Relaxed structures from a DFT study of C on Si's site near the interface of SiO2 on Si(001) (model 3)

They can include metastable forms and reference structures, such as a clean host or a free molecule. Learned potentials proposed many of the starting structures, and made any amorphous part.

A periodic cell (CH6O69Si132, charge -1, net moment 1 μB), relaxed in r2SCAN:
208
Lattice="10.8886 0 0 0 10.8886 0 0.5359 0.1607 30.0152" pbc="T T T"
O 8.099 2.904 0.024
Si 3.878 9.511 0.042
Si 6.783 1.97 0.422
Si 1.634 7.278 0.498
Si 1.271 1.354 0.587
Si 9.345 3.795 0.684
Si 9.103 9.183 0.692
Si 4.4 4.508 0.777
Si 7.6 7.346 0.813
O 5.178 8.949 0.78
Si 8.026 0.146 1.726
Si 2.93 0.163 1.702
Si 2.787 5.722 1.897
Si 0.083 8.358 1.902
Si 10.889 2.681 2.017
Si 8.435 5.523 1.973
Si 5.603 3.038 2.117
Si 5.825 8.159 2.07
Si 4.23 1.473 3.228
Si 1.456 4.187 3.206
Si 1.542 9.704 3.185
Si 9.489 1.335 3.28
Si 4.239 6.926 3.32
Si 9.788 6.884 3.339
Si 7.03 4.293 3.429
Si 6.93 9.719 3.379
Si 0.097 0.064 4.605
Si 2.824 2.818 4.581
Si 2.863 8.325 4.612
Si 8.345 8.273 4.636
Si 5.539 0.148 4.697
Si 8.311 2.8 4.698
Si 0.194 5.507 4.698
Si 5.572 5.578 4.725
Si 1.443 1.464 5.969
Si 9.69 4.148 6.046
Si 4.198 4.156 6.008
Si 1.55 6.91 6.011
Si 6.952 6.949 6.045
Si 4.187 9.646 6.037
Si 9.69 9.589 6.035
Si 6.923 1.479 6.062
Si 2.799 0.099 7.359
Si 8.303 0.075 7.375
Si 0.133 2.789 7.408
Si 5.551 2.821 7.396
Si 2.873 5.528 7.386
Si 8.299 5.519 7.365
Si 0.145 8.22 7.378
Si 5.559 8.284 7.396
Si 4.177 1.449 8.725
Si 9.67 6.854 8.737
Si 1.478 9.592 8.747
Si 9.645 1.425 8.777
Si 1.508 4.15 8.75
Si 6.937 4.165 8.754
Si 4.224 6.887 8.773
Si 6.926 9.626 8.761
Si 5.526 0.101 10.091
Si 2.859 2.792 10.116
Si 8.269 2.785 10.132
Si 5.587 5.509 10.124
Si 11.016 5.48 10.099
Si 2.833 8.241 10.119
Si 8.283 8.207 10.062
Si 11.001 10.924 10.12
Si 9.613 9.537 11.45
Si 1.506 1.399 11.459
Si 6.857 1.443 11.504
Si 4.235 4.133 11.492
Si 9.665 4.131 11.49
Si 1.489 6.821 11.475
Si 6.958 6.862 11.482
Si 4.183 9.632 11.474
Si 11.037 2.736 12.803
Si 2.89 5.481 12.845
Si 10.939 8.129 12.794
Si 5.564 8.255 12.765
Si 8.197 10.873 12.767
Si 2.831 0.071 12.895
Si 5.53 2.801 12.948
Si 8.303 5.484 12.866
Si 9.593 1.331 14.035
Si 1.413 9.477 14.097
Si 1.547 4.064 14.178
Si 4.269 6.916 14.162
Si 6.866 9.544 14.223
Si 6.953 4.176 14.293
Si 9.635 6.815 14.292
Si 4.167 1.426 14.36
Si 10.839 10.748 15.379
Si 8.347 2.681 15.487
Si 11.073 5.388 15.531
Si 2.797 8.194 15.475
Si 5.731 5.746 15.614
Si 8.202 8.177 15.629
Si 5.549 10.905 15.655
Si 2.985 2.968 15.752
O 0.972 0.83 16.221
Si 10.062 3.661 16.746
Si 4.183 4.62 16.837
Si 1.764 6.562 16.816
Si 7.236 1.158 16.896
Si 3.986 9.614 16.889
Si 9.346 9.735 16.883
O 2.26 2.614 17.247
Si 0.741 2.014 17.298
Si 6.861 7.093 17.259
O 2.989 5.623 17.381
O 8.316 10.913 17.422
H 3.077 10.548 17.612
O 4.973 4.018 18.136
H 9.622 4.08 18.088
O 1.025 7.2 18.12
O 6.718 1.999 18.204
O 9.945 8.985 18.228
Si 5.315 8.466 18.405
O 11.107 1.312 18.67
Si 6.249 3.387 18.89
O 9.52 6.414 18.928
Si 10.585 7.647 18.904
O 7.494 4.436 18.977
Si 7.949 6.001 19.157
O 5.956 9.713 19.293
O 4.687 7.44 19.55
Si 10.881 1.159 20.26
O 5.758 3.061 20.382
O 11.071 8.023 20.402
O 9.314 1.075 20.73
O 0.682 10.652 20.741
O 7.751 6.302 20.769
Si 5.647 10.258 20.79
O 4.697 0.673 20.851
O 0.659 2.455 20.917
Si 4.537 7.524 21.169
Si 4.756 2.223 21.322
O 3.257 2.783 21.253
Si 10.951 9.296 21.384
O 1.597 4.805 21.544
O 7.039 10.704 21.451
O 3.033 7.102 21.592
O 4.909 9.051 21.598
O 9.366 9.519 21.648
Si 1.785 3.197 21.784
Si 8.587 10.929 21.765
O 5.504 6.5 21.962
Si 7.032 6.035 22.208
Si 2.33 5.924 22.451
O 7.107 4.468 22.669
O 5.389 2.392 22.809
O 0.811 9.014 22.782
O 8.689 0.539 23.291
O 1.506 2.735 23.306
O 3.458 5.077 23.254
O 7.626 6.934 23.431
O 1.303 6.559 23.522
Si 6.367 3.385 23.642
H 2.028 3.086 24.036
Si 0.625 7.952 23.988
O 9.951 7.726 24.258
O 7.376 2.453 24.501
Si 8.212 1.078 24.727
O 5.484 4.244 24.695
Si 4.027 4.921 24.748
Si 8.533 7.181 24.759
O 1.297 8.49 25.335
O 4.102 6.388 25.395
O 9.584 1.42 25.522
O 2.976 3.943 25.5
O 8.729 5.747 25.506
O 7.298 10.829 25.503
O 5.433 8.704 25.611
H 2.854 10.423 25.676
O 7.929 8.287 25.812
Si 6.797 9.418 26.157
Si 4.595 7.539 26.403
Si 2.185 9.338 26.388
O 1.085 2.472 26.5
Si 10.369 2.18 26.72
Si 2.416 3.335 26.898
O 9.556 3.578 26.936
Si 9.162 5.162 26.957
O 3.279 8.273 27.008
O 10.514 5.96 27.414
O 5.559 6.814 27.506
O 1.204 9.966 27.522
O 4.582 10.885 27.539
O 3.667 2.506 27.565
O 5.646 4.157 27.623
O 1.94 4.592 27.806
O 6.422 9.62 27.812
O 7.891 5.453 27.934
O 10.338 1.121 27.951
Si 6.29 5.533 28.207
C 5.205 10.141 28.252
Si 4.953 2.963 28.492
Si 0.748 5.458 28.487
Si 11.087 10.695 28.56
O 6.211 2.043 29.122
O 9.989 9.632 29.099
O 1.429 6.708 29.24
H 7.677 7.386 29.429
H 2.226 2.393 29.502
O 10.809 4.499 29.476
O 4.199 3.611 29.772
O 5.953 5.551 29.806
O 0.995 0.268 29.886
O 3.266 8.512 29.883

A periodic cell (CH6O69Si132, charge -2), relaxed in r2SCAN:
208
Lattice="10.8886 0 0 0 10.8886 0 0.5359 0.1607 30.0152" pbc="T T T"
O 2.886 8.238 0.074
O 8.226 2.615 0.151
Si 1.747 7.127 0.582
Si 4.013 9.379 0.55
Si 1.308 1.29 0.71
Si 7.158 1.466 0.73
Si 4.437 4.042 0.665
Si 9.165 9.066 0.749
Si 9.342 3.69 0.785
Si 7.479 7.357 0.773
Si 2.858 5.405 1.818
Si 2.867 0.035 1.936
Si 8.32 5.469 1.945
Si 0.133 8.188 1.941
Si 5.602 8.229 1.9
Si 10.896 2.594 2.129
Si 5.688 2.72 2.087
Si 8.297 10.816 2.062
Si 4.242 6.773 3.231
Si 4.226 1.362 3.346
Si 1.478 4.073 3.269
Si 9.738 6.756 3.338
Si 1.483 9.559 3.318
Si 6.995 4.142 3.405
Si 6.853 9.553 3.401
Si 9.616 1.247 3.496
Si 2.867 8.143 4.602
Si 8.301 8.14 4.638
Si 2.839 2.736 4.656
Si 8.301 2.721 4.743
Si 0.174 5.409 4.706
Si 5.562 5.469 4.693
Si 0.15 10.831 4.774
Si 5.539 10.907 4.756
Si 4.199 4.093 6.042
Si 1.531 6.802 6.033
Si 4.178 9.497 6.049
Si 1.498 1.367 6.064
Si 6.92 1.383 6.096
Si 9.691 4.056 6.08
Si 6.947 6.816 6.056
Si 9.636 9.473 6.073
Si 0.141 2.703 7.439
Si 5.556 2.746 7.412
Si 2.865 5.447 7.414
Si 8.307 5.428 7.392
Si 0.133 8.129 7.392
Si 5.566 8.171 7.406
Si 2.838 10.872 7.401
Si 8.293 10.88 7.41
Si 4.196 1.367 8.746
Si 9.647 1.348 8.8
Si 1.507 4.073 8.779
Si 6.944 4.084 8.775
Si 4.219 6.811 8.795
Si 9.669 6.775 8.762
Si 1.47 9.51 8.763
Si 6.914 9.54 8.78
Si 2.871 2.718 10.124
Si 8.282 2.721 10.147
Si 5.595 5.444 10.132
Si 11.024 5.415 10.118
Si 8.289 8.143 10.072
Si 2.837 8.178 10.13
Si 5.541 10.927 10.11
Si 11.01 10.86 10.133
Si 1.511 1.344 11.47
Si 6.867 1.394 11.515
Si 4.242 4.076 11.495
Si 9.669 4.079 11.505
Si 1.498 6.766 11.485
Si 6.96 6.811 11.493
Si 9.615 9.483 11.456
Si 4.179 9.586 11.481
Si 11.054 2.7 12.805
Si 2.908 5.439 12.841
Si 10.949 8.086 12.787
Si 5.572 8.221 12.764
Si 8.209 10.832 12.763
Si 5.547 2.767 12.946
Si 8.314 5.448 12.87
Si 2.842 10.92 12.9
Si 9.598 1.302 14.022
Si 1.416 9.438 14.09
Si 1.562 4.043 14.178
Si 4.275 6.889 14.161
Si 6.871 9.524 14.219
Si 4.181 1.408 14.35
Si 6.96 4.156 14.299
Si 9.647 6.79 14.29
Si 10.859 10.739 15.35
Si 8.367 2.664 15.469
Si 11.095 5.384 15.529
Si 2.802 8.169 15.468
Si 5.755 5.754 15.614
Si 8.232 8.181 15.612
Si 5.567 10.902 15.647
Si 3.024 2.969 15.728
O 1.015 0.847 16.14
Si 10.08 3.656 16.725
Si 4.207 4.627 16.831
Si 1.778 6.555 16.836
Si 7.258 1.162 16.89
Si 3.984 9.616 16.855
Si 9.372 9.749 16.863
Si 0.78 2.02 17.227
O 2.301 2.608 17.225
Si 6.884 7.13 17.25
O 3.004 5.611 17.398
O 8.33 10.91 17.42
H 3.074 10.545 17.586
O 5.005 4.025 18.13
H 9.654 4.054 18.081
O 6.768 2.028 18.201
O 1.052 7.197 18.156
O 9.975 9.003 18.211
Si 5.338 8.525 18.375
O 11.152 1.292 18.588
Si 6.303 3.426 18.869
Si 10.609 7.683 18.915
O 7.536 4.488 18.964
O 9.542 6.452 18.97
Si 7.961 6.06 19.157
O 5.934 9.818 19.238
O 4.746 7.516 19.558
Si 10.907 1.25 20.173
O 5.835 3.129 20.378
O 11.067 8.122 20.412
O 9.33 1.194 20.604
Si 5.633 10.394 20.721
O 0.692 10.766 20.736
O 4.666 0.797 20.801
O 0.684 2.583 20.768
O 7.726 6.379 20.767
O 3.275 2.962 21.114
Si 4.553 7.666 21.163
Si 4.748 2.348 21.265
O 1.592 4.957 21.45
Si 10.935 9.417 21.366
O 7.033 10.861 21.352
O 3.033 7.26 21.545
Si 1.793 3.343 21.645
O 4.903 9.205 21.56
O 9.35 9.671 21.616
Si 8.581 0.205 21.663
O 5.518 6.697 22.024
Si 7.035 6.177 22.228
Si 2.308 6.076 22.373
O 7.04 4.612 22.69
O 5.304 2.53 22.782
O 0.777 9.158 22.777
O 8.676 0.811 23.148
O 1.525 2.854 23.161
O 3.441 5.249 23.184
O 1.27 6.69 23.447
O 7.7 7.055 23.436
Si 6.273 3.522 23.628
H 1.977 3.276 23.899
Si 0.653 8.089 23.981
O 10.001 7.868 24.356
O 7.29 2.593 24.475
Si 8.111 1.199 24.603
O 5.374 4.358 24.684
Si 3.961 5.127 24.699
Si 8.559 7.325 24.799
O 7.162 10.893 25.19
O 4.133 6.602 25.319
O 1.442 8.625 25.264
O 2.821 4.225 25.425
O 9.427 1.434 25.512
O 8.729 5.891 25.555
O 7.937 8.453 25.813
O 5.444 8.857 25.974
H 2.974 10.496 25.976
O 0.902 2.611 26.234
Si 6.859 9.638 26.192
Si 4.576 7.592 26.53
Si 2.199 9.363 26.491
Si 10.258 2.215 26.654
Si 2.193 3.465 26.714
O 9.463 3.613 26.907
Si 9.079 5.193 26.982
O 3.219 8.248 27.132
O 3.345 2.488 27.299
O 5.556 3.931 27.476
O 5.431 6.651 27.547
O 1.104 9.92 27.541
O 10.371 5.987 27.588
O 6.905 10.244 27.723
O 1.779 4.605 27.772
O 5.567 1.223 27.852
O 10.384 1.167 27.887
O 7.744 5.34 27.88
Si 4.761 2.635 28.084
Si 6.151 5.307 28.14
C 6.146 0.176 28.605
Si 0.661 5.454 28.589
Si 11.055 10.737 28.585
O 9.944 9.721 29.18
O 5.128 10.291 29.16
O 1.445 6.671 29.298
H 7.709 7.292 29.354
O 7.019 0.676 29.539
O 4.493 3.004 29.629
O 10.807 4.425 29.575
H 2.342 2.405 29.723
O 5.854 5.242 29.729
O 1.027 0.311 29.858

A periodic cell (CH6O69Si132, charge -2), relaxed in r2SCAN:
208
Lattice="10.8886 0 0 0 10.8886 0 0.5359 0.1607 30.0152" pbc="T T T"
O 8.074 2.94 0.057
O 2.801 8.301 0.093
Si 6.774 1.987 0.47
Si 1.624 7.239 0.602
Si 1.27 1.318 0.653
Si 9.293 3.857 0.738
Si 9.028 9.191 0.723
Si 3.986 9.295 0.678
Si 4.387 4.5 0.808
Si 7.379 7.46 0.824
Si 7.974 0.163 1.747
Si 2.877 0.142 1.886
Si 10.901 8.342 1.931
Si 10.832 2.675 2.04
Si 8.299 5.608 1.964
Si 2.748 5.664 1.964
Si 5.521 8.229 2.067
Si 5.563 3.026 2.159
Si 9.428 1.343 3.312
Si 4.176 1.503 3.328
Si 1.394 4.157 3.254
Si 1.442 9.68 3.277
Si 6.795 9.727 3.34
Si 4.153 6.883 3.417
Si 9.693 6.891 3.359
Si 6.976 4.313 3.456
Si 2.759 2.83 4.648
Si 8.237 8.294 4.608
Si 10.898 0.065 4.653
Si 5.486 0.151 4.739
Si 8.258 2.814 4.713
Si 0.116 5.507 4.704
Si 2.781 8.304 4.668
Si 5.513 5.559 4.778
Si 1.384 1.454 6.007
Si 1.471 6.893 6.045
Si 9.589 9.582 6.045
Si 6.88 1.483 6.084
Si 9.639 4.144 6.069
Si 4.14 4.153 6.062
Si 6.898 6.957 6.061
Si 4.128 9.638 6.065
Si 2.747 0.095 7.381
Si 8.247 0.079 7.397
Si 5.503 2.813 7.419
Si 10.973 2.788 7.43
Si 2.814 5.53 7.415
Si 8.252 5.525 7.372
Si 10.956 8.219 7.381
Si 5.509 8.284 7.413
Si 4.133 1.44 8.743
Si 1.42 9.584 8.75
Si 9.601 1.422 8.793
Si 1.463 4.143 8.773
Si 6.896 4.165 8.76
Si 4.177 6.888 8.789
Si 9.62 6.851 8.754
Si 6.877 9.625 8.78
Si 5.485 0.102 10.103
Si 2.824 2.788 10.126
Si 8.232 2.791 10.133
Si 5.55 5.509 10.125
Si 10.977 5.48 10.106
Si 2.788 8.244 10.118
Si 8.243 8.208 10.069
Si 10.961 10.921 10.125
Si 1.474 1.391 11.461
Si 6.829 1.446 11.503
Si 4.209 4.128 11.494
Si 9.633 4.127 11.492
Si 1.462 6.818 11.473
Si 6.926 6.857 11.485
Si 9.582 9.532 11.457
Si 4.143 9.63 11.474
Si 11.011 2.736 12.794
Si 2.869 5.485 12.832
Si 10.919 8.125 12.785
Si 5.537 8.257 12.752
Si 8.174 10.878 12.759
Si 2.805 0.069 12.889
Si 5.512 2.802 12.941
Si 8.28 5.483 12.86
Si 9.575 1.328 14.032
Si 4.253 6.917 14.149
Si 1.397 9.468 14.089
Si 1.532 4.064 14.158
Si 6.845 9.545 14.208
Si 4.156 1.423 14.341
Si 6.941 4.171 14.289
Si 9.625 6.807 14.28
Si 10.833 10.748 15.361
Si 8.338 2.68 15.484
Si 11.066 5.384 15.52
Si 2.794 8.198 15.463
Si 5.727 5.754 15.591
Si 8.206 8.189 15.596
Si 5.537 10.904 15.642
Si 2.996 2.982 15.704
O 0.99 0.825 16.185
Si 10.071 3.646 16.736
Si 4.184 4.626 16.809
Si 1.767 6.56 16.79
Si 7.227 1.151 16.882
Si 3.991 9.606 16.888
Si 9.344 9.739 16.865
O 2.29 2.62 17.206
Si 6.878 7.094 17.216
Si 0.778 2.015 17.256
O 2.986 5.619 17.369
O 8.309 10.91 17.413
H 3.089 10.528 17.638
O 4.963 4.006 18.113
H 9.66 4.043 18.096
O 1.042 7.215 18.098
O 6.698 1.977 18.202
O 9.942 8.986 18.215
Si 5.357 8.465 18.382
O 11.217 1.315 18.655
Si 6.244 3.382 18.859
O 7.498 4.422 18.915
O 9.542 6.401 18.874
Si 10.594 7.646 18.871
Si 7.968 5.984 19.087
O 6.011 9.704 19.28
O 4.76 7.428 19.541
Si 10.951 1.138 20.226
O 5.768 3.087 20.368
O 11.077 8.006 20.378
O 9.364 1.027 20.604
O 7.79 6.265 20.707
O 0.743 10.63 20.722
O 4.774 0.67 20.839
Si 5.712 10.25 20.776
O 0.688 2.422 20.955
Si 4.614 7.516 21.156
Si 4.805 2.217 21.317
O 3.29 2.737 21.272
Si 11.011 9.274 21.369
O 7.107 10.678 21.452
O 1.663 4.775 21.598
O 3.121 7.051 21.57
O 4.958 9.051 21.584
O 9.438 9.523 21.68
Si 8.663 10.939 21.705
Si 1.826 3.16 21.814
O 5.593 6.523 21.972
Si 7.111 6.007 22.159
Si 2.45 5.887 22.469
O 7.146 4.446 22.631
O 0.913 8.973 22.741
O 5.445 2.381 22.803
O 8.841 0.687 23.169
O 1.561 2.701 23.341
O 3.58 5.04 23.265
O 7.793 6.87 23.356
Si 6.423 3.379 23.631
O 1.497 6.559 23.578
Si 0.776 7.945 23.983
H 2.075 3.071 24.066
O 10.12 7.619 24.228
O 7.46 2.47 24.475
Si 8.329 1.111 24.629
O 5.564 4.22 24.715
Si 8.684 7.099 24.691
Si 4.116 4.92 24.78
O 1.419 8.567 25.307
O 7.414 10.788 25.261
O 4.217 6.398 25.402
O 9.663 1.421 25.492
O 3.039 3.983 25.548
O 8.811 5.697 25.502
O 5.564 8.697 25.612
O 8.087 8.259 25.667
H 2.921 10.509 25.829
Si 6.986 9.399 25.988
Si 4.699 7.556 26.416
Si 2.262 9.361 26.447
O 1.142 2.468 26.489
Si 10.431 2.16 26.719
Si 2.458 3.337 26.928
O 9.612 3.55 26.96
Si 9.213 5.135 26.978
O 3.382 8.295 27.012
O 10.557 5.946 27.44
O 5.644 6.838 27.535
O 3.701 2.48 27.578
O 5.652 4.172 27.639
O 6.882 9.683 27.63
O 1.225 9.887 27.582
O 4.926 10.808 27.587
O 10.398 1.081 27.928
O 1.947 4.558 27.862
O 7.928 5.427 27.936
Si 6.328 5.529 28.24
C 5.734 10.146 28.185
Si 4.974 2.967 28.515
Si 0.775 5.459 28.544
Si 11.104 10.656 28.598
O 6.23 2.064 29.145
O 9.969 9.633 29.132
O 1.488 6.71 29.27
H 7.604 7.439 29.402
O 5.646 9.765 29.446
O 10.801 4.544 29.544
H 2.282 2.344 29.581
O 4.196 3.623 29.773
O 5.965 5.532 29.833
O 1.002 0.246 29.918

A periodic cell (CH6O69Si132, charge -2), relaxed in r2SCAN:
208
Lattice="10.8886 0 0 0 10.8886 0 0.5359 0.1607 30.0152" pbc="T T T"
O 2.797 8.295 0.087
O 8.211 2.915 0.152
Si 6.926 1.958 0.574
Si 1.649 7.186 0.575
Si 3.927 9.358 0.639
Si 1.266 1.309 0.663
Si 4.388 4.246 0.686
Si 9.067 9.15 0.721
Si 9.386 3.871 0.81
Si 7.423 7.417 0.774
Si 8.058 0.124 1.787
Si 2.793 5.538 1.848
Si 2.851 0.135 1.927
Si 0.045 8.291 1.927
Si 5.556 8.262 1.932
Si 8.32 5.598 1.99
Si 10.884 2.659 2.095
Si 5.614 2.98 2.189
Si 9.47 1.322 3.347
Si 4.199 1.48 3.343
Si 1.443 4.143 3.264
Si 4.175 6.862 3.276
Si 1.436 9.65 3.291
Si 6.812 9.696 3.317
Si 9.707 6.881 3.376
Si 6.985 4.31 3.474
Si 2.809 8.247 4.613
Si 8.244 8.282 4.612
Si 10.921 0.044 4.683
Si 5.504 0.11 4.732
Si 2.793 2.816 4.662
Si 8.269 2.8 4.718
Si 0.137 5.484 4.701
Si 5.517 5.588 4.741
Si 1.412 1.439 6.017
Si 4.164 4.164 6.049
Si 1.493 6.873 6.033
Si 4.14 9.591 6.04
Si 6.89 1.46 6.079
Si 9.657 4.124 6.07
Si 6.905 6.948 6.059
Si 9.593 9.569 6.056
Si 2.77 0.062 7.369
Si 8.254 0.068 7.407
Si 5.519 2.808 7.406
Si 10.988 2.771 7.434
Si 2.828 5.516 7.417
Si 8.262 5.507 7.365
Si 10.973 8.201 7.373
Si 5.519 8.268 7.417
Si 4.148 1.426 8.729
Si 9.631 6.835 8.747
Si 1.433 9.568 8.747
Si 9.612 1.41 8.799
Si 1.475 4.129 8.774
Si 6.911 4.149 8.759
Si 4.187 6.874 8.793
Si 6.882 9.613 8.785
Si 5.494 0.096 10.104
Si 2.835 2.768 10.121
Si 8.243 2.779 10.139
Si 5.561 5.492 10.126
Si 10.985 5.466 10.106
Si 2.796 8.231 10.122
Si 8.253 8.193 10.066
Si 10.973 10.906 10.126
Si 1.482 1.38 11.463
Si 6.835 1.437 11.507
Si 4.216 4.112 11.493
Si 9.64 4.118 11.497
Si 1.467 6.805 11.475
Si 6.934 6.846 11.486
Si 9.589 9.52 11.456
Si 4.149 9.624 11.476
Si 11.018 2.726 12.798
Si 2.875 5.47 12.833
Si 10.922 8.113 12.787
Si 5.543 8.249 12.753
Si 8.177 10.865 12.758
Si 5.517 2.792 12.947
Si 8.285 5.474 12.865
Si 2.809 10.948 12.896
Si 9.575 1.319 14.029
Si 1.398 9.457 14.09
Si 1.538 4.055 14.166
Si 4.255 6.908 14.15
Si 6.848 9.537 14.213
Si 4.158 1.415 14.349
Si 6.943 4.165 14.294
Si 9.627 6.801 14.286
Si 10.834 10.741 15.357
Si 8.34 2.671 15.483
Si 11.068 5.378 15.525
Si 2.79 8.185 15.464
Si 5.73 5.751 15.597
Si 8.209 8.185 15.605
Si 2.998 2.974 15.716
Si 5.539 10.896 15.65
O 0.995 0.833 16.16
Si 10.068 3.643 16.737
Si 4.185 4.624 16.816
Si 1.764 6.555 16.804
Si 7.229 1.149 16.889
Si 3.983 9.595 16.887
Si 9.349 9.739 16.872
Si 0.772 2.007 17.247
O 2.285 2.611 17.218
Si 6.877 7.096 17.229
O 2.987 5.616 17.379
O 8.31 10.906 17.421
H 3.079 10.518 17.632
O 4.971 4.01 18.118
H 9.652 4.04 18.096
O 1.039 7.206 18.116
O 6.71 1.985 18.208
O 9.944 8.985 18.223
Si 5.345 8.462 18.39
O 11.189 1.277 18.625
Si 6.251 3.388 18.867
O 7.502 4.431 18.941
O 9.537 6.407 18.908
Si 10.593 7.648 18.888
Si 7.961 5.997 19.112
O 5.974 9.723 19.277
O 4.769 7.427 19.563
Si 10.927 1.144 20.202
O 5.767 3.092 20.373
O 11.071 8.024 20.395
O 9.341 1.042 20.595
O 7.766 6.289 20.731
O 0.722 10.65 20.733
O 4.739 0.692 20.846
Si 5.677 10.272 20.771
O 0.667 2.45 20.885
O 3.265 2.775 21.237
Si 4.6 7.535 21.175
Si 4.775 2.244 21.311
Si 10.988 9.297 21.38
O 7.079 10.696 21.435
O 1.613 4.806 21.534
O 3.099 7.077 21.572
O 4.928 9.076 21.588
O 9.412 9.545 21.682
Si 8.632 10.96 21.693
Si 1.791 3.192 21.761
O 5.58 6.564 22.022
Si 7.101 6.042 22.192
Si 2.389 5.905 22.43
O 7.133 4.478 22.659
O 5.398 2.421 22.803
O 0.875 9.008 22.763
O 8.779 0.714 23.159
O 3.503 5.026 23.217
O 1.502 2.726 23.28
O 7.805 6.911 23.383
O 1.411 6.566 23.529
Si 6.378 3.411 23.638
H 2.005 3.081 24.022
Si 0.762 7.969 23.997
O 10.107 7.71 24.337
O 7.392 2.478 24.491
Si 8.257 1.113 24.621
O 5.508 4.277 24.694
Si 4.031 4.92 24.734
Si 8.671 7.133 24.739
O 7.33 10.769 25.223
O 4.066 6.417 25.325
O 1.503 8.561 25.289
O 9.586 1.379 25.501
O 2.982 3.966 25.505
O 8.813 5.711 25.506
O 5.508 8.634 25.603
O 8.028 8.265 25.743
H 3.007 10.479 25.938
Si 6.897 9.397 25.965
O 1.094 2.454 26.428
Si 4.656 7.463 26.4
Si 2.291 9.321 26.484
Si 10.402 2.127 26.695
Si 2.423 3.303 26.894
O 9.597 3.519 26.936
Si 9.196 5.097 26.97
O 3.407 8.262 27.076
O 5.586 6.588 27.408
O 3.605 2.407 27.521
O 10.518 5.915 27.47
O 5.429 0.799 27.559
O 5.728 3.847 27.557
O 6.601 9.776 27.593
O 1.233 9.855 27.589
O 1.924 4.54 27.825
O 10.401 1.049 27.906
O 7.886 5.322 27.896
Si 6.276 5.27 28.131
C 5.698 10.601 28.115
Si 5.078 2.565 28.4
Si 0.781 5.449 28.537
Si 11.108 10.64 28.597
O 9.973 9.616 29.124
O 1.503 6.726 29.212
O 5.129 10.213 29.198
O 6.485 2.02 29.269
H 7.657 7.329 29.359
H 2.26 2.342 29.591
O 10.873 4.557 29.603
O 4.32 3.247 29.71
O 5.891 5.346 29.711
O 0.998 0.237 29.918
